DFT results

crystal, symmetry, case, functional, remark, average DOS within approximately ±0.4 eV of the Fermi level [states/eV per atom]
Laves phase CsBi2, "Fd-3m, no. 227", "antimony replacing bismuth (Sb_Bi), 1-in-16 replacement", GGA-PBE, doubtful, 0.373